{"compound": "C6H8AgIN2", "space_group": "P-1", "system": "positive charge carriers (holes)", "method": "HSE06 with spin–orbit coupling", "Seebeck coefficient at 600 K and a carrier concentration of 1e+18 cm⁻³ [uV/K]": 654, "Seebeck coefficient at 600 K and a carrier concentration of 1e+19 cm⁻³ [uV/K]": 456, "Seebeck coefficient at 600 K and a carrier concentration of 1e+20 cm⁻³ [uV/K]": 254, "Seebeck coefficient at 600 K and a carrier concentration of 1e+21 cm⁻³ [uV/K]": 34}
{"compound": "Bi7Ta3O18", "space_group": "C2/m", "system": "positive charge carriers (holes)", "method": "r²SCAN with spin–orbit coupling", "Seebeck coefficient at 600 K and a carrier concentration of 1e+18 cm⁻³ [uV/K]": 669, "Seebeck coefficient at 600 K and a carrier concentration of 1e+19 cm⁻³ [uV/K]": 470, "Seebeck coefficient at 600 K and a carrier concentration of 1e+20 cm⁻³ [uV/K]": 272, "Seebeck coefficient at 600 K and a carrier concentration of 1e+21 cm⁻³ [uV/K]": 82}
{"compound": "Hg2SeS", "space_group": "I-42d", "system": "positive charge carriers (holes)", "method": "r²SCAN with spin–orbit coupling", "remark": "The undoped crystal's own electrons and holes change the coefficient by 10 μV/K or more up to 10¹⁹ per cm³ at 300 K, up to 10²⁰ at 600 K and up to 10²⁰ at 900 K, and the second set's often at heavier doping and lower temperature too. Those values, of which some even have their sign reversed, hang on the gap, and on giving electrons and holes the same relaxation time. r2SCAN can close a real gap. HSE06 gives these bands a gap of 0.01 eV", "Seebeck coefficient at 600 K and a carrier concentration of 1e+18 cm⁻³ [uV/K]": -34, "Seebeck coefficient at 600 K and a carrier concentration of 1e+19 cm⁻³ [uV/K]": 16, "Seebeck coefficient at 600 K and a carrier concentration of 1e+20 cm⁻³ [uV/K]": 204, "Seebeck coefficient at 600 K and a carrier concentration of 1e+21 cm⁻³ [uV/K]": 96}
{"compound": "Zn3BeTe4", "space_group": "P-43m", "system": "electrons", "method": "r²SCAN with spin–orbit coupling", "Seebeck coefficient at 600 K and a carrier concentration of 1e+18 cm⁻³ [uV/K]": -595, "Seebeck coefficient at 600 K and a carrier concentration of 1e+19 cm⁻³ [uV/K]": -398, "Seebeck coefficient at 600 K and a carrier concentration of 1e+20 cm⁻³ [uV/K]": -217, "Seebeck coefficient at 600 K and a carrier concentration of 1e+21 cm⁻³ [uV/K]": -94}
{"compound": "YS2", "space_group": "C2/m", "system": "mobile electrons", "method": "HSE06 with spin–orbit coupling", "Seebeck coefficient at 600 K and a carrier concentration of 1e+18 cm⁻³ [uV/K]": -526, "Seebeck coefficient at 600 K and a carrier concentration of 1e+19 cm⁻³ [uV/K]": -332, "Seebeck coefficient at 600 K and a carrier concentration of 1e+20 cm⁻³ [uV/K]": -167, "Seebeck coefficient at 600 K and a carrier concentration of 1e+21 cm⁻³ [uV/K]": -100}
{"compound": "SrCa3O4", "space_group": "Pm-3m", "system": "positive charge carriers (holes)", "method": "HSE06 with spin–orbit coupling", "Seebeck coefficient at 600 K and a carrier concentration of 1e+18 cm⁻³ [uV/K]": 785, "Seebeck coefficient at 600 K and a carrier concentration of 1e+19 cm⁻³ [uV/K]": 587, "Seebeck coefficient at 600 K and a carrier concentration of 1e+20 cm⁻³ [uV/K]": 392, "Seebeck coefficient at 600 K and a carrier concentration of 1e+21 cm⁻³ [uV/K]": 210}
{"compound": "LiHoS2", "space_group": "R-3m", "system": "holes", "method": "HSE06", "Seebeck coefficient at 600 K and a carrier concentration of 1e+18 cm⁻³ [uV/K]": 653, "Seebeck coefficient at 600 K and a carrier concentration of 1e+19 cm⁻³ [uV/K]": 455, "Seebeck coefficient at 600 K and a carrier concentration of 1e+20 cm⁻³ [uV/K]": 260, "Seebeck coefficient at 600 K and a carrier concentration of 1e+21 cm⁻³ [uV/K]": 109}
{"compound": "CaCuAs", "space_group": "P63/mmc", "system": "holes", "method": "HSE06 with spin–orbit coupling", "Seebeck coefficient at 600 K and a carrier concentration of 1e+18 cm⁻³ [uV/K]": 341, "Seebeck coefficient at 600 K and a carrier concentration of 1e+19 cm⁻³ [uV/K]": 237, "Seebeck coefficient at 600 K and a carrier concentration of 1e+20 cm⁻³ [uV/K]": 106}
{"compound": "CuGaGeS4", "space_group": "I-4", "system": "mobile electrons", "method": "r²SCAN with spin–orbit coupling", "Seebeck coefficient at 600 K and a carrier concentration of 1e+18 cm⁻³ [uV/K]": -579, "Seebeck coefficient at 600 K and a carrier concentration of 1e+19 cm⁻³ [uV/K]": -383, "Seebeck coefficient at 600 K and a carrier concentration of 1e+20 cm⁻³ [uV/K]": -201, "Seebeck coefficient at 600 K and a carrier concentration of 1e+21 cm⁻³ [uV/K]": -87}
{"compound": "Si2TeSe3", "space_group": "Cm", "system": "positive charge carriers (holes)", "method": "HSE06 with spin–orbit coupling", "Seebeck coefficient at 600 K and a carrier concentration of 1e+18 cm⁻³ [uV/K]": 700, "Seebeck coefficient at 600 K and a carrier concentration of 1e+19 cm⁻³ [uV/K]": 501, "Seebeck coefficient at 600 K and a carrier concentration of 1e+20 cm⁻³ [uV/K]": 305, "Seebeck coefficient at 600 K and a carrier concentration of 1e+21 cm⁻³ [uV/K]": 120}
{"compound": "CaAl2SiO6", "space_group": "Cc", "system": "mobile electrons", "method": "HSE06 with spin–orbit coupling", "Seebeck coefficient at 600 K and a carrier concentration of 1e+18 cm⁻³ [uV/K]": -476, "Seebeck coefficient at 600 K and a carrier concentration of 1e+19 cm⁻³ [uV/K]": -281, "Seebeck coefficient at 600 K and a carrier concentration of 1e+20 cm⁻³ [uV/K]": -112}
{"compound": "BaY2O4", "space_group": "Cmcm", "system": "mobile electrons", "method": "HSE06 with spin–orbit coupling", "Seebeck coefficient at 600 K and a carrier concentration of 1e+18 cm⁻³ [uV/K]": -527, "Seebeck coefficient at 600 K and a carrier concentration of 1e+19 cm⁻³ [uV/K]": -330, "Seebeck coefficient at 600 K and a carrier concentration of 1e+20 cm⁻³ [uV/K]": -149}
{"compound": "CsBrO3", "space_group": "R3m", "system": "positive charge carriers (holes)", "method": "r²SCAN with spin–orbit coupling", "Seebeck coefficient at 600 K and a carrier concentration of 1e+18 cm⁻³ [uV/K]": 752, "Seebeck coefficient at 600 K and a carrier concentration of 1e+19 cm⁻³ [uV/K]": 554, "Seebeck coefficient at 600 K and a carrier concentration of 1e+20 cm⁻³ [uV/K]": 358, "Seebeck coefficient at 600 K and a carrier concentration of 1e+21 cm⁻³ [uV/K]": 184}
{"compound": "InAlTe2", "space_group": "I4/mcm", "system": "mobile electrons", "method": "HSE06 with spin–orbit coupling", "Seebeck coefficient at 600 K and a carrier concentration of 1e+18 cm⁻³ [uV/K]": 24, "Seebeck coefficient at 600 K and a carrier concentration of 1e+19 cm⁻³ [uV/K]": -166, "Seebeck coefficient at 600 K and a carrier concentration of 1e+20 cm⁻³ [uV/K]": -125}
{"compound": "Al2GeTe4", "space_group": "I-4", "system": "holes", "method": "HSE06 with spin–orbit coupling", "Seebeck coefficient at 600 K and a carrier concentration of 1e+18 cm⁻³ [uV/K]": 649, "Seebeck coefficient at 600 K and a carrier concentration of 1e+19 cm⁻³ [uV/K]": 452, "Seebeck coefficient at 600 K and a carrier concentration of 1e+20 cm⁻³ [uV/K]": 255, "Seebeck coefficient at 600 K and a carrier concentration of 1e+21 cm⁻³ [uV/K]": 75}
{"compound": "LiTiO(PO4)", "space_group": "Pnma", "system": "holes", "method": "HSE06 with spin–orbit coupling", "Seebeck coefficient at 600 K and a carrier concentration of 1e+18 cm⁻³ [uV/K]": 759, "Seebeck coefficient at 600 K and a carrier concentration of 1e+19 cm⁻³ [uV/K]": 560, "Seebeck coefficient at 600 K and a carrier concentration of 1e+20 cm⁻³ [uV/K]": 362, "Seebeck coefficient at 600 K and a carrier concentration of 1e+21 cm⁻³ [uV/K]": 168}